We ran transition-state theory on rev-vdW-DF2//r2SCAN+rVV10 on the reaction C2H2N3* + H* → triazole at a full inhibitor layer of 1,2,4-triazole (bound by triazole + NH2* → C2H2N3* + NH3; 3.4 per nm²) on NH2/NH-terminated amorphous Si3N4 (4.3 NH2/nm², 4.3 NH/nm²) (1.16 nm² surface unit cell) (remark: r2SCAN+rVV10 missed its lab check on layers' densities and losses; its edge-sharing tetrahedra may be unusually reactive; one patch of a glass that a learned potential made; the slab has a lower form) and found that its −k_B d ln k_des/d(1/T) of the gaseous product at 250 °C is 1.76 eV and its log10 of the first-order rate constant for desorption of the gaseous product in s⁻¹ at 250 °C is 1.0.

When the reaction O-H* + Zr(NMe2)4 → O-Zr(NMe2)3* + HNMe2 (Zr(NMe2)4 = tetrakis(dimethylamido)zirconium) on methyl-functionalized amorphous SiO2 (model of SiOCH) with 2.8 Si-CH3/nm² and 1.4 OH/nm² (surface cell area 1.45 nm², p = 10 Pa) is calculated with transition-state theory on r2SCAN+rVV10 (remark: not checked against measurements; an upper limit; one patch of a glass that a learned potential made; the slab may have a lower form), the −k_B d ln k_des/d(1/T) of the gaseous product at 250 °C is 0.64 eV, the log10 of the prefactor of desorption of the gaseous product in s⁻¹ at 250 °C is 17.5 and the log10 of the first-order rate constant for desorption of the gaseous product in s⁻¹ at 250 °C is 11.3.

We ran transition-state theory on r2SCAN+rVV10 on the reaction O-H* + MoO2Cl2 → O-MoO2Cl* + HCl on amorphous TiO2 with 4.1 OH per nm² (1.46 nm² cell, gas at 10 Pa) (remark: not checked against measurements; one patch of a glass that a learned potential made) and found that its −k_B d ln k_des/d(1/T) of the gaseous product at 250 °C is 0.39 eV, its log10 of the prefactor of desorption of the gaseous product in s⁻¹ at 250 °C is 15.2 and its log10 of the first-order rate constant for desorption of the gaseous product in s⁻¹ at 250 °C is 11.5.

We ran transition-state theory on optB88-vdW//r2SCAN+rVV10 on the reaction C5H13O3Si* + H2 → C5H14O3Si + H* at a full inhibitor layer of trimethoxy(propyl)silane (bound by Si(nPr)(OMe)3 + H* → SiC5H13O2* + CH4O; 2.5 per nm²) on OH-terminated amorphous HfO2 (6.7 OH nm⁻²) (surface cell area 1.19 nm², p = 10 Pa) (remark: r2SCAN+rVV10 missed its lab check on layers' densities and losses; one patch of a glass that a learned potential made; the reference surface relaxed to a lower form; with estimated vibrations) and found that its −k_B d ln k_des/d(1/T) of the gaseous product at 250 °C is 1.19 eV and its log10 of the first-order rate constant for desorption of the gaseous product in s⁻¹ at 250 °C is 9.8.

When the reaction O-H* + WF6 → O-WF5* + HF on TiN(111), with a full layer of O in the places of the next N, and H on one O in three (0.93 nm² cell, gas at 10 Pa) is calculated with transition-state theory on optB88-vdW//r2SCAN+rVV10 (remark: not checked against measurements), the −k_B d ln k_des/d(1/T) of the gaseous product at 250 °C is 0.20 eV and the log10 of the first-order rate constant for desorption of the gaseous product in s⁻¹ at 250 °C is 12.4.

When the reaction O-H* + Ru(EtCp)2 → O-Ru(EtCp)* + EtCpH (Ru(EtCp)2 = bis(ethylcyclopentadienyl)ruthenium) at a full inhibitor layer of (dimethylamino)trimethylsilane (bound by SiMe3(NMe2) + H* → SiC3H9* + C2H7N; 2.7 per nm²), less one molecule per cell, on OH-terminated amorphous Al2O3 (7.2 OH nm⁻²) (surface cell area 1.11 nm², p = 10 Pa) is calculated with transition-state theory on ωB97M-V//r2SCAN+rVV10 (remark: not checked against measurements; one patch of a glass that a learned potential made; the slab has a lower form; with estimated vibrations), the −k_B d ln k_des/d(1/T) of the gaseous product at 250 °C is 1.38 eV and the log10 of the first-order rate constant for desorption of the gaseous product in s⁻¹ at 250 °C is 6.9.

We ran transition-state theory on rev-vdW-DF2//r2SCAN+rVV10 on the reaction OH* + H2 → H* + H2O on amorphous MoO3 with 4.1 OH per nm² (a model of molybdenum's native oxide) (1.46 nm² cell, gas at 10 Pa) (remark: not checked against measurements; one patch of a glass that a learned potential made; other bonds change too) and found that its −k_B d ln k_des/d(1/T) of the gaseous product at 250 °C is 0.71 eV and its log10 of the first-order rate constant for desorption of the gaseous product in s⁻¹ at 250 °C is 10.1.

When the reaction OH* + BuPO3H2 → O2P(OH)Bu* + H2O (BuPO3H2 = butylphosphonic acid) on OH-terminated amorphous Ta2O5 (4.7 OH nm⁻²) (surface cell area 1.27 nm², p = 10 Pa) is calculated with transition-state theory on HSE06-D3(BJ)//r2SCAN+rVV10 (remark: not checked against measurements; one patch of a glass that a learned potential made; the slab has a lower form; with estimated vibrations), the −k_B d ln k_des/d(1/T) of the gaseous product at 250 °C is 1.12 eV and the log10 of the first-order rate constant for desorption of the gaseous product in s⁻¹ at 250 °C is 5.5.

When the reaction Si-H* + Hf(MeCp)2Me2 → Si-Hf(MeCp)2Me* + CH4 (Hf(MeCp)2Me2 = dimethylbis(methylcyclopentadienyl)hafnium) on Si(100)-(2×1) with H-Si-Si-H surface dimers (one H per dimer atom) (surface cell area 1.18 nm², p = 10 Pa) is calculated with transition-state theory on optB88-vdW//r2SCAN+rVV10 (remark: not checked against measurements), the −k_B d ln k_des/d(1/T) of the gaseous product at 250 °C is 0.15 eV and the log10 of the first-order rate constant for desorption of the gaseous product in s⁻¹ at 250 °C is 11.0.

When the reaction [O]* + Mo(CO)6 → [O]Mo(CO)5* + CO at a full inhibitor layer of pivalic acid (bound by tBuCOOH → C5H9O* + O* + ½ H2; 2.6 per nm²) on clean molybdenum (110) surface (surface cell area 1.54 nm², p = 10 Pa) is calculated with transition-state theory on r2SCAN+rVV10 (remark: not checked against measurements; with estimated vibrations), the −k_B d ln k_des/d(1/T) of the gaseous product at 250 °C is 1.62 eV, the log10 of the prefactor of desorption of the gaseous product in s⁻¹ at 250 °C is 19.0 and the log10 of the first-order rate constant for desorption of the gaseous product in s⁻¹ at 250 °C is 3.4.